Computed values

Cs3LaF6 [Ia-3], compare: mixture by PBEsol -> PBEsol band gap 5.51 eV
ThMg2 [Fd-3m], compare: elements by PBEsol -> PBEsol band gap 0.00 eV
DyFeSi [P4/nmm], compare: mixture by PBEsol (remark: 4f levels left out) -> PBEsol band gap 0.00 eV
K4Zr3Se6 [R-3m], compare: mixture by PBEsol -> PBEsol band gap 0.00 eV
NaAuIn3Pb [Cmcm], compare: mixture by PBEsol -> PBEsol band gap 0.00 eV
hcp Al [No. 194], compare: elements by PBEsol -> PBEsol band gap 0.00 eV; vs observed: Al (Fm-3m): band gap = 0 eV (a metal, no gap)
Zr36Ni11N12Po [Pmm2], compare: mixture by PBEsol -> PBEsol band gap 0.00 eV
PtCaSiO5 [No. 2], compare: mixture by PBEsol -> PBEsol band gap 0.78 eV
Ta3Ru8Sn5 [P4/mmm], compare: mixture by PBEsol -> PBEsol band gap 0.00 eV
AuCu5CsP2 [No. 123], compare: mixture by PBEsol -> PBEsol band gap 0.00 eV
Sr2MnGe3P6O24 [No. 2], compare: mixture by PBEsol -> PBEsol band gap 2.76 eV
SnInI4 [No. 1], compare: mixture by PBEsol -> PBEsol band gap 1.12 eV